First-principles data

Q: What does HSE06 on r2SCAN geometries give for an O atom (bonded to 2 In and 2 Zn; 3.81 Å from the defect) at interstitial H (charge -1; as H on metal; nearest metals Zn at 1.6 Å, Zn at 1.9 Å, Zn at 2.1 Å, Zn at 2.3 Å and Zn at 3.0 Å) in amorphous multicomponent oxide with In, Ga and Zn cations in a mole ratio of 2:1:3 (remark: such values missed their lab check; a learned potential made the glass; usually not the lowest form at this charge; the sign means little, as η is near 1)?
A: The C_Q(¹⁷O) is 1.68 MHz.

Q: What does r2SCAN give for an O atom (bonded to 2 In and 2 Zn; 3.23 Å from the defect) at an O vacancy (charge 0; the missing O was bonded to 3 In and 1 Ga; nearest metals In at 2.0 Å, In at 2.1 Å, In at 2.3 Å, Ga at 2.6 Å and In at 3.5 Å) in amorphous multicomponent oxide with In, Ga and Zn cations in a mole ratio of 5:1:3 (remark: such values missed their lab check; a learned potential made the glass; it may ionize in a larger cell)?
A: The C_Q(¹⁷O) is -2.79 MHz and the EFG asymmetry parameter η is 0.47.

Q: What does LAK on r2SCAN geometries give for an O atom (bonded to 2 In and 2 Zn; 3.45 Å from the defect) at interstitial H (charge -1; as H on metal; nearest metals Ga at 1.6 Å, Zn at 2.5 Å, Zn at 2.8 Å, Ga at 3.1 Å and Ga at 3.2 Å) in amorphous InGaZnO4 generated with a cooling rate of 270 K/ps (remark: such values missed their lab check; a learned potential made the glass; usually not the lowest form at this charge)?
A: The C_Q(¹⁷O) is 2.02 MHz.

Task: estimate the LAK on r2SCAN geometries result for an O atom (bonded to 3 In and 1 Zn; to 2 In and 1 Zn without the defect; 3.57 Å from the defect) at interstitial H (charge -1; as a hydroxyl; nearest metals In at 2.6 Å, Zn at 2.7 Å, In at 2.7 Å, In at 2.7 Å and Zn at 2.8 Å) in amorphous oxide of In and Zn in the atomic ratio 2:1 (remark: such values missed their lab check; a learned potential made the glass; it may ionize in a larger cell; metals trap two of the electrons, and in HSE06 such forms are almost never as stable as charge +1).
Answer: C_Q(¹⁷O) -1.93 MHz

Q: What does r2SCAN give for an O atom (bonded to 1 In and 2 Ga; 2.75 Å from the defect) at an O vacancy holding one H (charge -1; as H on metal; the missing O was bonded to 4 Ga; nearest metals Ga at 1.7 Å, Ga at 2.0 Å, Ga at 2.2 Å, Ga at 2.2 Å and Ga at 3.3 Å) in amorphous oxide of In and Ga in the atomic ratio 1:2 (remark: such values missed their lab check; a learned potential made the glass; it may ionize in a larger cell; metals trap two of the electrons, and in HSE06 such forms are almost never as stable as charge +1)?
A: The C_Q(¹⁷O) is 4.97 MHz and the EFG asymmetry parameter η is 0.40.

Task: estimate the HSE06 on r2SCAN geometries result for an O atom (bonded to 1 In and 2 Zn at 1.91 to 2.04 Å) in amorphous multicomponent oxide with In, Ga and Zn cations in a mole ratio of 5:1:6 (sample 3, generated by quenching, no defect introduced) (remark: such values missed their lab check; a learned potential made the glass).
Answer: C_Q(¹⁷O) 4.54 MHz

Task: estimate the LAK on r2SCAN geometries result for an O atom (bonded to 2 In and 2 Ga; 2.78 Å from the defect) at an O vacancy (charge +2; the missing O was bonded to 1 In and 2 Ga; nearest metals Ga at 2.0 Å, In at 2.4 Å, Ga at 2.5 Å, Ga at 3.4 Å and Ga at 3.7 Å) in amorphous oxide of In and Ga in the atomic ratio 1:5 (remark: such values missed their lab check; a learned potential made the glass; the structure isn't a minimum in HSE06; includes a lasting rearrangement of the glass).
Answer: C_Q(¹⁷O) -2.99 MHz

Task: estimate the r2SCAN result for an O atom (bonded to 2 In and 2 Zn; 2.76 Å from the defect) at interstitial H (charge -1; as a hydroxyl; nearest metals In at 2.6 Å, Zn at 2.6 Å, In at 2.6 Å, In at 2.6 Å and Zn at 2.7 Å) in amorphous multicomponent oxide with In, Ga and Zn cations in a mole ratio of 2:1:1 (remark: such values missed their lab check; a learned potential made the glass; it may ionize in a larger cell; metals trap two of the electrons, and in HSE06 such forms are almost never as stable as charge +1; the sign means little, as η is near 1).
Answer: C_Q(¹⁷O) -1.95 MHz and EFG asymmetry parameter η 0.98

Q: What does r2SCAN with semicore states give for an O atom (bonded to 2 In, 1 Ga and 1 Zn at 1.85 to 2.31 Å) in amorphous multicomponent oxide with In, Ga and Zn cations in a mole ratio of 2:1:2 (sample 2, generated by quenching, no defect introduced) (remark: such values missed their lab check; a learned potential made the glass)?
A: The C_Q(¹⁷O) is 2.77 MHz.

Task: estimate the LAK on r2SCAN geometries result for an O atom (bonded to 1 In and 3 Zn; 2.46 Å from the defect) at an O vacancy (charge +2; the missing O was bonded to 2 In and 2 Zn; nearest metals In at 1.8 Å, Zn at 2.2 Å, Zn at 2.5 Å, In at 2.9 Å and Zn at 3.2 Å) in amorphous oxide of In and Zn in the atomic ratio 1:5 (remark: such values missed their lab check; a learned potential made the glass).
Answer: C_Q(¹⁷O) -2.35 MHz

Q: What does LAK on r2SCAN geometries give for an O atom (bonded to 3 In and 1 Zn; 3.60 Å from the defect) at an O vacancy (charge 0; the missing O was bonded to 2 In and 1 Ga; nearest metals Ga at 1.8 Å, In at 2.1 Å, In at 2.6 Å, In at 3.1 Å and In at 3.2 Å) in amorphous multicomponent oxide with In, Ga and Zn cations in a mole ratio of 10:1:1 (remark: such values missed their lab check; a learned potential made the glass; it may ionize in a larger cell)?
A: The C_Q(¹⁷O) is 1.82 MHz.

Q: What does r2SCAN with semicore states give for an O atom (bonded to 2 Ga and 1 Zn at 1.84 to 2.02 Å) in amorphous oxide of Ga and Zn in the atomic ratio 2:1 (sample 1, generated by quenching, no defect introduced) (remark: such values missed their lab check; a learned potential made the glass)?
A: The C_Q(¹⁷O) is 5.06 MHz.

Task: estimate the LAK on r2SCAN geometries result for an O atom (bonded to 2 In and 2 Zn at 1.90 to 2.18 Å) in amorphous multicomponent oxide with In, Ga and Zn cations in a mole ratio of 3:1:2 (sample 6, generated by quenching, no defect introduced) (remark: such values missed their lab check; a learned potential made the glass; the sign means little, as η is near 1).
Answer: C_Q(¹⁷O) -2.21 MHz

Task: estimate the r2SCAN with semicore states result for an O atom (bonded to 2 In and 2 Ga at 1.86 to 2.33 Å) in amorphous multicomponent oxide with In, Ga and Zn cations in a mole ratio of 4:1:1 (sample 1, generated by quenching, no defect introduced) (remark: such values missed their lab check; a learned potential made the glass).
Answer: C_Q(¹⁷O) -2.34 MHz

Task: estimate the r2SCAN result for an O atom (bonded to 3 Ga; 3.71 Å from the defect) at interstitial H (charge -1; as a hydroxyl; nearest metals Ga at 2.5 Å, Ga at 2.5 Å, Ga at 2.6 Å, Ga at 2.7 Å and Ga at 2.7 Å) in amorphous Ga2O3 (remark: such values missed their lab check; a learned potential made the glass; metals trap two of the electrons, and in HSE06 such forms are almost never as stable as charge +1; includes a lasting rearrangement of the glass).
Answer: C_Q(¹⁷O) 6.19 MHz and EFG asymmetry parameter η 0.45

Task: estimate the HSE06 on r2SCAN geometries result for an O atom (bonded to 2 Ga and 1 Zn; 2.77 Å from the defect) at an O vacancy (charge +2; the missing O was bonded to 2 Ga and 1 Zn; nearest metals Ga at 1.8 Å, Zn at 2.0 Å, Ga at 2.7 Å, Zn at 3.0 Å and Zn at 3.5 Å) in amorphous multicomponent oxide with In, Ga and Zn cations in a mole ratio of 1:3:6 (remark: such values missed their lab check; a learned potential made the glass; includes a lasting rearrangement of the glass).
Answer: C_Q(¹⁷O) 6.14 MHz

Task: estimate the r2SCAN result for an O atom (bonded to 3 Ga at 1.84 to 2.00 Å) in amorphous In-Ga oxide (In:Ga = 1:1) (defect-free, quenched sample 4) (remark: such values missed their lab check; a learned potential made the glass).
Answer: C_Q(¹⁷O) 4.06 MHz and EFG asymmetry parameter η 0.70

Q: What does HSE06 on r2SCAN geometries give for an O atom (bonded to 4 In; 3.42 Å from the defect) at interstitial H (charge -1; as a hydroxyl; nearest metals In at 2.6 Å, In at 2.7 Å, In at 3.0 Å, In at 3.2 Å and In at 3.2 Å) in amorphous In2O3 (remark: such values missed their lab check; a learned potential made the glass; it may ionize in a larger cell; metals trap two of the electrons, and in HSE06 such forms are almost never as stable as charge +1; includes a lasting rearrangement of the glass)?
A: The C_Q(¹⁷O) is 2.07 MHz.

Q: What does r2SCAN give for an O atom (bonded to 3 In and 1 Ga; 3.76 Å from the defect) at an O vacancy (charge 0; the missing O was bonded to 4 In; nearest metals In at 1.9 Å, In at 2.1 Å, In at 2.2 Å, In at 2.6 Å and In at 3.6 Å) in amorphous oxide of In and Ga in the atomic ratio 2:1 (remark: such values missed their lab check; a learned potential made the glass; it may ionize in a larger cell)?
A: The C_Q(¹⁷O) is -2.08 MHz and the EFG asymmetry parameter η is 0.53.

Q: What does LAK on r2SCAN geometries give for an O atom (bonded to 1 In, 1 Ga and 1 Zn; 2.38 Å from the defect) at an O vacancy (charge 0; the missing O was bonded to 1 In, 1 Ga and 1 Zn; nearest metals Ga at 1.4 Å, Zn at 1.5 Å, In at 2.8 Å, Ga at 3.3 Å and Zn at 3.5 Å) in amorphous multicomponent oxide with In, Ga and Zn cations in a mole ratio of 1:1:4 (remark: such values missed their lab check; a learned potential made the glass)?
A: The C_Q(¹⁷O) is 3.44 MHz.

Q: What does LAK on r2SCAN geometries give for an O atom (bonded to 1 In, 1 Ga and 1 Zn; 2.81 Å from the defect) at an O vacancy holding one H (charge +1; as H on metal; the missing O was bonded to 3 Ga; nearest metals Ga at 1.9 Å, Ga at 2.3 Å, Ga at 2.3 Å, Zn at 2.5 Å and Ga at 3.4 Å) in amorphous multicomponent oxide with In, Ga and Zn cations in a mole ratio of 1:2:1 (remark: such values missed their lab check; a learned potential made the glass)?
A: The C_Q(¹⁷O) is 5.36 MHz.

Task: estimate the HSE06 on r2SCAN geometries result for an O atom (bonded to 3 In and 1 Ga; 3.40 Å from the defect) at an O vacancy holding one H (charge +1; as H on metal; the missing O was bonded to 2 In and 2 Zn; nearest metals Zn at 2.0 Å, In at 2.1 Å, In at 2.4 Å, Zn at 2.6 Å and Zn at 3.1 Å) in amorphous In-Ga-Zn oxide (In:Ga:Zn = 3:1:1) (remark: such values missed their lab check; a learned potential made the glass).
Answer: C_Q(¹⁷O) -1.75 MHz

Task: estimate the LAK on r2SCAN geometries result for an O atom (neighbours Ga at 1.86 Å (which has 4 O), Zn at 1.92 Å (4 O), Zn at 2.05 Å (5 O); 2.64 Å from the defect) at an O vacancy holding one H (charge -1; as H on metal; the missing O was bonded to 1 In, 1 Ga and 1 Zn; nearest metals Zn at 1.8 Å, In at 1.8 Å, In at 2.8 Å, In at 2.9 Å and Ga at 3.1 Å) in amorphous multicomponent oxide with In, Ga and Zn cations in a mole ratio of 4:2:3 (remark: such values missed their lab check; a learned potential made the glass; metals trap two of the electrons, and in HSE06 such forms are almost never as stable as charge +1; the sign means little, as η is near 1).
Answer: C_Q(¹⁷O) 5.09 MHz and EFG asymmetry parameter η 0.91

Q: What does r2SCAN give for an O atom (bonded to 1 In and 2 Ga at 1.83 to 2.19 Å) in amorphous multicomponent oxide with In, Ga and Zn cations in a mole ratio of 1:3:2 (sample 4, generated by quenching, no defect introduced) (remark: such values missed their lab check; a learned potential made the glass)?
A: The C_Q(¹⁷O) is 5.61 MHz and the EFG asymmetry parameter η is 0.56.

Q: What does HSE06 on r2SCAN geometries give for an O atom (bonded to 1 In and 3 Zn; 2.71 Å from the defect) at interstitial H (charge -1; as H on metal; nearest metals Zn at 1.7 Å, In at 2.1 Å, Zn at 2.3 Å, Ga at 2.6 Å and In at 3.2 Å) in amorphous In-Ga-Zn oxide (In:Ga:Zn = 1:1:2) (remark: such values missed their lab check; a learned potential made the glass; usually not the lowest form at this charge)?
A: The C_Q(¹⁷O) is -2.99 MHz.

Q: What does HSE06 on r2SCAN geometries give for an O atom (neighbours Ga at 1.83 Å (which has 4 O), Zn at 1.95 Å (4 O), Ga at 1.96 Å (3 O); 2.96 Å from the defect) at an O vacancy holding one H (charge -1; as H on metal; the missing O was bonded to 1 In and 2 Ga; nearest metals Ga at 1.5 Å, In at 1.6 Å, Ga at 2.3 Å, Ga at 3.3 Å and Zn at 3.6 Å) in amorphous multicomponent oxide with In, Ga and Zn cations in a mole ratio of 1:4:1 (remark: such values missed their lab check; a learned potential made the glass; metals trap two of the electrons, and in HSE06 such forms are almost never as stable as charge +1)?
A: The C_Q(¹⁷O) is 6.37 MHz and the EFG asymmetry parameter η is 0.52.

Task: estimate the LAK on r2SCAN geometries result for an O atom (bonded to 2 Ga and 1 Zn at 1.84 to 1.87 Å) in amorphous multicomponent oxide with In, Ga and Zn cations in a mole ratio of 2:3:1 (sample 2, generated by quenching, no defect introduced) (remark: such values missed their lab check; a learned potential made the glass).
Answer: C_Q(¹⁷O) 5.17 MHz

Task: estimate the HSE06 on r2SCAN geometries result for an O atom (bonded to 1 In, 1 Ga and 2 Zn at 1.88 to 2.24 Å) in amorphous multicomponent oxide with In, Ga and Zn cations in a mole ratio of 2:2:1 (sample 5, generated by quenching, no defect introduced) (remark: such values missed their lab check; a learned potential made the glass).
Answer: C_Q(¹⁷O) 4.21 MHz

Q: What does HSE06 on r2SCAN geometries give for an O atom (bonded to 1 In and 2 Zn; 2.82 Å from the defect) at interstitial H (charge -1; as H on metal; nearest metals In at 1.9 Å, In at 2.3 Å, Zn at 2.6 Å, Zn at 2.9 Å and In at 3.2 Å) in amorphous oxide of In and Zn in the atomic ratio 5:1 (remark: such values missed their lab check; a learned potential made the glass; usually not the lowest form at this charge)?
A: The C_Q(¹⁷O) is 3.63 MHz.

Task: estimate the HSE06 on r2SCAN geometries result for an O atom (bonded to 4 In at 2.19 to 2.36 Å) in amorphous In-Ga oxide (In:Ga = 3:1) (defect-free, quenched sample 1) (remark: such values missed their lab check; a learned potential made the glass).
Answer: C_Q(¹⁷O) -1.90 MHz